Calculations on the reaction N2H4 → NHNH2* + H* (dissociative adsorption) on m-HfO2(-111) surface, adsorbate-free (simulation box cross-sectional area: 1.31 nm2) with r²SCAN+rVV10 yield a saddle-point distance R(H···O) of the bond formed in the reaction of 1.10 Å, a saddle-point distance R(N···Hf) of the bond formed in the reaction of 2.27 Å and a saddle-point distance R(H···N) of the bond broken in the reaction of 1.42 Å. Calculations on dissolved Sb in Au [Fm-3m] with optB86b-vdW on r²SCAN geometries (remark: the same calculation in r2SCAN missed its lab check on differences between solutes) yield an equilibrium vacancy-mechanism diffusion activation energy Q, measured from its lowest-energy site of 1.06 eV. Calculations on wurtzite GaN alloyed with Sr and Hf at 8.33% and 8.33% of the cation sites, respectively (zero stress, single Ga40Sr4Hf4N48 SQS, lowest-energy unconstrained switching path found, 48 f.u. reversed) with HSE06 on r²SCAN+rVV10 geometries yield a computed band-gap energy (at the transition state) of 2.23 eV. With r²SCAN, we obtain for a Zn atom (bonded to 4 O; 3.78 Å from the defect) at an O vacancy (charge +2; the missing O was bonded to 3 Ga; nearest metals Ga at 1.8 Å, Ga at 2.2 Å, Ga at 2.5 Å, Zn at 2.9 Å and Zn at 3.8 Å) in amorphous Ga-Zn oxide (Ga:Zn = 1:1) (remark: not checked against measurements; a learned potential made the glass; includes a lasting rearrangement of the glass; without the cell's charged background, about 0.2 eV higher per unit of positive charge; with the core hole its sign may differ) an initial-state chemical shift of the Zn 1s binding energy from its mean in the defect-free film of 0.02 eV and a change in the atom's initial-state Zn 1s binding energy on introducing the defect of -0.13 eV. With r²SCAN, we obtain for the point defect Se_O in monoclinic zirconia [P21/c] (O site, CN = 3 (Zr), d_avg = 2.09 Å, M = 0 μB (q = 0), 1 μB (q = -1)) (remark: one charge would lose its carrier to a band) a configuration-coordinate difference ΔQ between the q = 0 and q = -1 equilibrium geometries of 1.28 amu^½ Å and a maximum displacement of any atom between the q = 0 and q = -1 geometries of 0.13 Å. With r²SCAN-D4//ωB97X-D3(BJ), we obtain for the gas-phase dissociative electron attachment e⁻ + Nb(O)HEt2 → NbHEt2 + O⁻ (remark: not checked against measurements) a thermochemical threshold at 0 K of 6.31 eV. Calculations on the F_O–W_In pair in IGZO (InGaZnO4) [P2/m] (cation-ordered cell, In site with 6 O neighbours (mean In–O 2.19 Å), O site with 1 Ga + 3 In neighbours (mean 2.15 Å), total moment 1 μB at q = +3 and 2 μB at q = +2) with DD-r²SCAN (remark: the pair isn't bound at some charges; from an extrapolated curve; such barriers missed their lab check, and real ones can be far lower) yield a classical e⁻ capture barrier (CCD curve crossing, q_initial = +3) of 0.00 eV. Calculations on the P_Si–Vac_N pair in beta-silicon nitride (N site, CN = 3 (Si), d_avg = 1.74 Å, M = 0 μB (q = -2), 1 μB (q = -3)) with HISS (remark: it has rearranged away from the named sites; this method missed its lab check) yield a triple acceptor level (2−/3−) above Ev of 4.50 eV and a triple acceptor level (2−/3−) below Ec of 2.12 eV. With r²SCAN ΔSCF, we obtain for an O atom (neighbours Zn at 1.95 Å (which has 4 O), Zn at 1.96 Å (4 O), Zn at 1.96 Å (4 O), Zn at 2.01 Å (4 O)) in amorphous In-Zn oxide (In:Zn = 1:5) (defect-free, quenched sample 4) (remark: not checked against measurements; a learned potential made the glass) an O 1s core-level binding energy shift relative to the O average in the defect-free film of 0.21 eV. With transition-state theory on HSE06//r²SCAN+rVV10 with r²SCAN+rVV10's prefactor, we obtain for a single Pd atom on bare low-quartz SiO2(0001) whose surface is closed by siloxane bridges (remark: the same calculation in r2SCAN+rVV10 missed its lab check on barriers; only a scale, as the barrier is under 3 kT) an adatom hop rate per path along the easy diffusion direction at 25 °C of 2.8e+11 s⁻¹, an adatom hop rate per path along the easy diffusion direction at 100 °C of 3.7e+11 s⁻¹, an adatom hop rate per path along the easy diffusion direction at 250 °C of 5e+11 s⁻¹ and an adatom hop rate per path along the easy diffusion direction at 400 °C of 6e+11 s⁻¹. With DD-r²SCAN, we obtain for Be on Ga's site next to interstitial F in wurtzite GaN [P63mc] (in its lowest form at each charge) (remark: the pair may not be bound; not checked against measurements) a relaxation volume in charge state -2 with the Fermi level at the valence band maximum of 5.7 Å3, a relaxation volume in charge state -2 with the Fermi level at the conduction band minimum of -6.4 Å3, a strain derivative of the defect formation energy, dE_f/dε, for biaxial tension in the (001) plane, q = -2, EF at the VBM of 75 meV/%, a rate of change of the formation energy with uniaxial-stress tensile strain along [100], q = -2, Fermi energy at the valence band edge, lowest value over orientations of 12 meV/% and a max. dE_f/dε over orientations (uniaxial stress ∥ [100], tensile ε > 0, q = -2, EF = E_VBM) of 32 meV/%. Calculations on CH3O adsorbed on Ir(211) precovered with 1.6 (MeCp) per nm² (1.82 nm² cell) with r²SCAN+rVV10//rev-vdW-DF2 (remark: the same calculation in rev-vdW-DF2 missed its lab check on clean surfaces; the clean surface's cell may differ in width) yield a weakening of adsorption relative to the clean surface (positive if weaker) of 0.14 eV. Calculations on a single Cl adatom on uncoated InP(110) with r²SCAN+rVV10 (remark: not checked against measurements) yield an E_ads (vs. isolated atom, negative = bound) of -2.532 eV. With r²SCAN+rVV10, we obtain for the reaction S-S + HCl → S-Cl + H-S of one molecule with one S-S bond in glassy GeS2 (one selected 2.05 Å bond with a low TS, the attacked S bonded to 1 S and 1 Ge, the leaving S bonded to 1 S and 1 Ge at 100° to the bond) (remark: a learned potential made the glass; the attacked bond doesn't fully break) a ZPE correction to ΔE_rxn (relative to the separated gas molecule and glass) of 0.07 eV. Calculations on surface reaction Al(CH3O)I2* → AlI2* + CH3O* over Al-terminated D0_23-ZrAl3(110) with RPBE//rev-vdW-DF2 yield a forward activation barrier from the adsorbed reactant of 0.67 eV and an ETS − E(gas-phase reactant) of -1.27 eV. Calculations on an SnS-type monolayer of PbSnSSe (Sn and Se above, Pb and S below) (relaxed from a polar start) with LDA (remark: not checked against measurements; it has no polar well) yield a VB edge position relative to E_vac on the upper side of -4.511 eV and a CB edge position vs. top vacuum level of -3.708 eV. With rev-vdW-DF2, we obtain for an ordered monolayer of the phosphonic acid C10H6F17O3P (R-PO(OH)2 → RPO3H* + ½ H2, R = 1H,1H,2H,2H-perfluorodecyl) on bare Ti(0001) (remark: not checked against measurements; r2SCAN+rVV10's magnetism here may be an artefact; a small difference, which magnifies errors; at one density or more, a packing with broken molecules is lower, so the layer may not last; at one density or more, without spin, though the layer may be magnetic; at one density or more, a packing that reacted further is lower, so the layer may not last) an incremental reaction energy per added molecule (2.69 → 3.37 nm⁻², negative if exothermic) of -4.3 eV. With PBEsol on r²SCAN geometries, we obtain for a recoiling P atom in GaP [F-43m] (bonded to 4 Ga, 144-atom cell at 0 K, kicked along [0.17 -1 0.01], 48° from pointing at a bonded neighbour, on a line that passes 1.6 Å from the Ga atom 4.2 Å ahead, one trajectory after a recoil of 17.2 eV) (remark: not checked against measurements) an E_stored (relaxed defect configuration) of 6.92 eV. With r²SCAN, we obtain for the Mg_Ga–S_O pair in β-gallium oxide (lowest-energy structure taken separately for each charge) (remark: not checked against measurements) a transition level (3+/+) above Ev of 0.77 eV, a pressure derivative of the (+3/+1) level position above the valence-band maximum of -14 meV/GPa and a pressure coefficient of EC − ε(+3/+1) of 59 meV/GPa. With r²SCAN on HSE06 geometries, we obtain for Si on Hf's site next to interstitial H in HfSiO4 [I41/amd] (charge 0, spin 1/2, about C1 symmetry, nucleus: Si with 3 O at 1.68 to 1.74 Å, part of the defect and with the most spin) (remark: this charge is never the stable one; the isotropic part lacks core polarization) an isotropic hyperfine interaction with the ²⁹Si nucleus of -2031 MHz and a ²⁹Si dipolar hyperfine coupling T (A∥ = a_iso + 2T) of -56.9 MHz. Calculations on an H atom (neighbours Zn at 1.57 Å (which has 3 O), In at 2.16 Å (5 O); nearest O at 2.81 and 2.98 Å) at an O vacancy holding one H (charge 0; as H on metal; the missing O was bonded to 3 In and 1 Zn; nearest metals In at 1.9 Å, In at 2.4 Å, Zn at 2.5 Å, In at 2.6 Å and Zn at 3.6 Å) in amorphous indium gallium zinc oxide with an atomic ratio of In:Ga:Zn = 4:2:3 with HSE06 on r²SCAN geometries (remark: a learned potential made the glass; it may ionize in a larger cell; this form is never the stable one in HSE06) yield a s-projected atomic spin population (PAW sphere) of 0.022 electrons. With DD-PBE0 on HSE06 geometries, we obtain for the Ca_Al–H_i pair in w-aluminum nitride (net charge -1, electron spin 1/2, roughly Cs local symmetry) (remark: this charge is never the stable one) a sum of Al atomic spin populations of 0.07 electrons, a sum of Ca atomic spin populations of 0.00 electrons, a sum of H atomic spin populations of 0.50 electrons and a sum of N atomic spin populations of 0.43 electrons. Calculations on inward diffusion of H at the TiN(100) surface (7 H adatoms per cell (9.8 per nm²), the least tightly bound one going from its lowest-energy adsorbed state to its lowest-energy absorbed state up to 2.15 Å deep, the rest staying on the surface) with r²SCAN+rVV10 on rescaled rev-vdW-DF2 geometries (remark: not checked against measurements; metastable, as a structure with two adatoms bonded lies lower; the saddle leads to a state with another adatom moved; not the effective barrier, as the route passes a lower minimum that would trap the atom) yield an energy of the saddle point relative to the starting site, without zero-point energy of 1.83 eV. Calculations on Mg on In's site next to N on O's site in bixbyite In2O3 [Ia-3] (charge +2, spin 1, on the In site with 6 O at a mean 2.19 Å, about C1 symmetry, nucleus: In with 5 O at 2.10 to 2.17 Å, 3.47 Å from the atom with the most spin) with HSE (remark: the isotropic part lacks core polarization) yield an isotropic part of the ¹¹⁵In hyperfine interaction of 3.95 MHz and an axial component of the ¹¹⁵In hyperfine tensor, (A∥ − a_iso)/2 of 1.95 MHz. Calculations on [Pb(C10H12N2O8)]²⁻ in aqueous solution (roughly trigonal prismatic, singlet, ligand bound by 2 amine N and 4 carboxyl O; ligand, in any protonation state: ethylenediaminetetraacetate) with ωB97M-V/SMD//B3LYP-D4 with no outer waters yield an intrinsic atomic orbital partial charge on lead of 1.11 e and an intrinsic atomic orbital charge on the ethylenediaminetetraacetate ligand of -3.11 e. With r²SCAN+rVV10, we obtain for a top Cr atom (originally bonded to 5 F) carrying 2 Cl (the surface has 2 F fewer) on fivefold site of CrF3(01-12) (periodic surface cell, 1.27 nm² in area) (remark: a state may be metastable) an atomic charge of Cr from Bader analysis of 1.94 e, a total Bader charge of the ligands of -1.09 e, an outward atomic displacement of Cr of 0.11 Å, a minimum bond length of the Cr atom to the surface of 1.88 Å and a number of surface bonds retained by the Cr atom of 4. Calculations on the band of the Si-H stretch of SiH2 bonded to Ge and Si (one mode per cell) at the reacting site after the step Si2H6(g) → Si2H5* + H* (at the two atoms of one dimer (bare Si and bare Ge)) on bare Si(001) slab with the (2×1) reconstruction (computational cell 2.4 nm² in area) with r²SCAN+rVV10 (remark: not checked against measurements; the product may have lower forms) yield an IIR per cell (E ⊥ surface) of 6.4 km/mol. With DD-PBE0 on HSE06 geometries, we obtain for the Si_Ga–H_i pair in zinc-blende gallium arsenide [F-43m] (charge +1, spin 1/2, about C3v symmetry, nucleus: As with 4 Ga at 2.44 to 2.45 Å, 8.5 Å from the atom with the most spin, mean of 3 alike) (remark: this charge is never the stable one) a quadrupole coupling constant e²qQ/h of ⁷⁵As of 7.03 MHz and a N↑ − N↓ in the atom's Voronoi cell of 0.008 electrons. Calculations on aqueous-phase rupture of the Si–O linkage by H2O in aluminum silicate modeled as the cluster Si(OH)3-OAl(OH)2(H2O) (3 additional explicit water molecules, pure water, associative mechanism) with PBE0-D3(BJ)/SMD//B3LYP-D4 (remark: this method missed its lab check; the metal has fewer neighbors than in many solids, so may react far more easily than its film; the metal may hold too few waters; forms with a further bridge, which can be much lower, were left out) yield a log10 of the reaction rate per bond in 1/s from the Eyring equation for pure water at 25 °C of -1.2. Calculations on vacancy-trapped boron in vanadium (V) [Im-3m] (relative to the vacancy-free host, B adjacent to 14 V, B2H6 as B source and H2 as by-product) with PBEsol on rescaled r²SCAN geometries (remark: not checked against measurements; run without spin, though r2SCAN would give the crystal moments) yield a solution energy E_sol excluding zero-point energy of 0.32 eV and a solution energy including r2SCAN zero-point energy of -0.07 eV. Calculations on a Zn atom (bonded to 4 O; 2.40 Å from the defect) at interstitial H (charge +1; as a hydroxyl; nearest metals Zn at 2.4 Å, Ga at 2.5 Å, Zn at 2.6 Å, Ga at 2.6 Å and Zn at 2.8 Å) in amorphous ternary oxide containing gallium and zinc in a mole ratio of 1 to 5 with LAK on r²SCAN geometries (remark: such values missed their lab check; a learned potential made the glass) yield a ⁶⁷Zn quadrupolar coupling constant C_Q of 20.1 MHz. With transition-state theory on r²SCAN+rVV10, we obtain for the etch step (*GeH)(*Si)2Si(OH) + HF(g) + HF(g) → (*Si)2SiF(OH) + *GeH2 + HF(g) (HF breaking the Si-Ge dimer bond, with a second HF as the proton's relay) on slab of Si0.5Ge0.5(100) with OH and H bonded to the Si and Ge atoms of each dimer, respectively, on alternating sides of the row (1.22 nm² surface cell, reaction at Si breaking its 2.47 Å bond, initial-state bond distances 1.66 Å (O), 2.35 Å (Si), 2.36 Å (Si) and 2.47 Å (Ge)) (remark: this method missed its lab check on barriers; a higher saddle may lie on the way; one random arrangement of the alloy) a log10 k (k in s⁻¹, reaction from the adsorbed state, 25 °C) of -11.4, a log10 k (k in s⁻¹, reaction from the adsorbed state, 250 °C) of -1.1 and a log10 k (k in s⁻¹, reaction from the adsorbed state, 600 °C) of 4.4.